First-principles data

- orthorhombic AlSnTa (Imma, #74): RPA@r²SCAN (remark: doubtful: the cell and its end members may not have kept one structure) energy of mixing from TaSn2 and TaAl2 in the I4/mcm structure 44.70 meV/atom
- Ta2AlSn3 (Fmm2): r²SCAN-L (remark: doubtful: the cell and its end members may not have kept one structure) energy of mixing from TaSn2 and TaAl2 in the I4/mcm structure 55.59 meV/atom